tetragonal SrMoO4
functional: r²SCAN+U
volumetric mass density: 4.69 g/cm^3
formation energy with respect to competing phases: -251 meV per atom
measured: density 4.662 g/cm³ (298 K)